HfO2 in space group Pca2₁ (No. 29), (101) film, biaxial in-plane strain of -3%
functional: r2SCAN+rVV10
mean net Bader charge of Hf: 2.72 e
mean net Bader charge of O: -1.36 e